DFT results

[DFT-r2SCAN] NbRuPd2 (space group P4/mmm): absorption of a small sphere in water (400 to 700 nm) = 8.1 μm²/μm³, absorption of a small sphere in water (700 to 1350 nm) = 2.4 μm²/μm³
[DFT-r2SCAN] UNi2B2C (space group I4/mmm): absorption of a small sphere in water (400 to 700 nm) = 17 μm²/μm³, absorption of a small sphere in water (700 to 1350 nm) = 5.4 μm²/μm³
[DFT-r2SCAN] TiRh2 (space group Pnma): absorption of a small sphere in water (400 to 700 nm) = 7.6 μm²/μm³, absorption of a small sphere in water (700 to 1350 nm) = 3.4 μm²/μm³
[DFT-r2SCAN] Mg4PdIn (space group I4/mcm): absorption of a small sphere in water (400 to 700 nm) = 17 μm²/μm³, absorption of a small sphere in water (700 to 1350 nm) = 2.4 μm²/μm³
[DFT-r2SCAN] Ca3Cu3Ga (space group C2/m): absorption of a small sphere in water (400 to 700 nm) = 31 μm²/μm³, absorption of a small sphere in water (700 to 1350 nm) = 5.1 μm²/μm³
[DFT-r2SCAN] InGa3Sn2 (space group Cmcm): absorption of a small sphere in water (400 to 700 nm) = 7.0 μm²/μm³, absorption of a small sphere in water (700 to 1350 nm) = 1.4 μm²/μm³
[DFT-r2SCAN] CeMg2P2 (space group P-3m1): absorption of a small sphere in water (400 to 700 nm) = 7.5 μm²/μm³, absorption of a small sphere in water (700 to 1350 nm) = 13 μm²/μm³
[DFT-r2SCAN] ScTaPt6 (space group P4/mmm): absorption of a small sphere in water (400 to 700 nm) = 6.6 μm²/μm³, absorption of a small sphere in water (700 to 1350 nm) = 2.1 μm²/μm³